With transition-state theory on rev-vdW-DF2//r2SCAN+rVV10, we obtain for the reaction O-H* + Ru(tmm)(CO)3 → O-Ru(CO)3(tmm·H)* (Ru(tmm)(CO)3 = tricarbonyl(trimethylenemethane)ruthenium) at a full inhibitor layer of phenylphosphonic acid (bound by PhPO3H2 + OH* → PC6H6O3* + H2O; 3.4 per nm²) on a-SiO₂ (4.1 OH/nm²) (1.45 nm² cell, gas at 10 Pa) (remark: not checked against measurements; a surface atom is drawn up, over an unknown barrier; from a constrained structure, not a true saddle; one patch of a glass that a learned potential made; the final products' energy is unknown; the slab has a lower form; with estimated vibrations) a base-10 logarithm of the per-site net rate in s⁻¹ at 150 °C, assuming no competing reactions of -56.7, a base-10 logarithm of the per-site net rate in s⁻¹ at 250 °C, assuming no competing reactions of -46.2 and a base-10 logarithm of the per-site net rate in s⁻¹ at 350 °C, assuming no competing reactions of -39.1.

With transition-state theory on optB88-vdW//r2SCAN+rVV10, we obtain for the reaction [C4H9S]* + MoCl5 → Cl* + [C4H9S]MoCl4 at a full inhibitor layer of butanethiol (bound by BuSH → C4H9S* + ½ H2; 5.6 per nm²), less one molecule per cell, on clean copper (110) surface (1.08 nm² cell, gas at 10 Pa) (remark: not checked against measurements; from a constrained structure, not a true saddle; the adsorbed precursor is ionized, so this holds only at about one per cell; the top may be a constrained point on the way into the layer; with estimated vibrations) a base-10 logarithm of the per-site net rate in s⁻¹ at 250 °C, assuming no competing reactions of -2.7, a base-10 logarithm of the per-site net rate in s⁻¹ at 400 °C, assuming no competing reactions of 2.2 and a base-10 logarithm of the per-site net rate in s⁻¹ at 550 °C, assuming no competing reactions of 3.8.

With transition-state theory on rev-vdW-DF2//r2SCAN+rVV10, we obtain for the reaction O-[C4H12NSi]* + Hf(NMe2)4 → O-Hf(NMe2)3* + [C4H12NSi]NMe2 (Hf(NMe2)4 = tetrakis(dimethylamido)hafnium) at a full inhibitor layer of bis(dimethylamino)dimethylsilane (bound by SiMe2(NMe2)2 + H* → SiC4H12N* + C2H7N; 1.7 per nm²) on a-HfO₂ (6.7 OH/nm²) (1.19 nm² cell, gas at 10 Pa) (remark: not checked against measurements; a higher saddle may lie on the way; an unconfirmed saddle; one patch of a glass that a learned potential made; other bonds change too; with estimated vibrations) a base-10 logarithm of the per-site net rate in s⁻¹ at 150 °C, assuming no competing reactions of -20.0, a base-10 logarithm of the per-site net rate in s⁻¹ at 250 °C, assuming no competing reactions of -17.5 and a base-10 logarithm of the per-site net rate in s⁻¹ at 350 °C, assuming no competing reactions of -15.8.

With transition-state theory on optB88-vdW//r2SCAN+rVV10, we obtain for the reaction RuO4 → RuO3* + O* at a full inhibitor layer of (dimethylamino)dimethyl(octyl)silane (bound by SiMe2(nOct)(NMe2) → SiC12H28N* + ½ H2; 1.1 per nm²), less one molecule per cell, on bare TiN(100) (1.78 nm² cell, gas at 10 Pa) (remark: not checked against measurements; from a constrained structure, not a true saddle; its electronic state is in doubt; no saddle was found; other bonds change too; with estimated vibrations) a base-10 logarithm of the per-site net rate in s⁻¹ at 150 °C, assuming no competing reactions of 4.3, a base-10 logarithm of the per-site net rate in s⁻¹ at 250 °C, assuming no competing reactions of 4.3 and a base-10 logarithm of the per-site net rate in s⁻¹ at 350 °C, assuming no competing reactions of 4.2.

Calculations on the reaction AlCl3 → AlCl2* + Cl* at a full inhibitor layer of butanethiol (bound by BuSH → C4H9S* + ½ H2; 6.1 per nm²), less one molecule per cell, on clean tungsten (110) surface (1.48 nm² cell, gas at 10 Pa) with transition-state theory on r2SCAN+rVV10 (remark: not checked against measurements; from a constrained structure, not a true saddle; the inhibitors move aside, over an unknown barrier; the rate leaves out the wait in a deeper state, so may be far too fast; the reference layer relaxed to a lower form; the top may be a constrained point on the way into the layer; with estimated vibrations) yield a base-10 logarithm of the per-site net rate in s⁻¹ at 150 °C, assuming no competing reactions of -5.3, a base-10 logarithm of the per-site net rate in s⁻¹ at 250 °C, assuming no competing reactions of -4.3 and a base-10 logarithm of the per-site net rate in s⁻¹ at 350 °C, assuming no competing reactions of -3.6.

Calculations on the reaction Cu(dmap)2 → Cu(dmap)* + dmap* (Cu(dmap)2 = bis(1-dimethylamino-2-propoxo)copper) on clean ruthenium (0001) surface (1.57 nm² cell, gas at 10 Pa) with transition-state theory on r2SCAN+rVV10 (remark: this method missed its lab check on sticking probabilities; a higher saddle may lie on the way; the adsorbed molecule has a nearly broken bond; the product can fall back, so it assumes a further step that takes 1 s; with estimated vibrations) yield a base-10 logarithm of the per-site net rate in s⁻¹ at 150 °C, assuming no competing reactions of -0.9, a base-10 logarithm of the per-site net rate in s⁻¹ at 250 °C, assuming no competing reactions of 1.6, a base-10 logarithm of the per-site net rate in s⁻¹ at 350 °C, assuming no competing reactions of 1.8 and a base-10 logarithm of the per-site net rate in s⁻¹ at 450 °C, assuming no competing reactions of 1.4.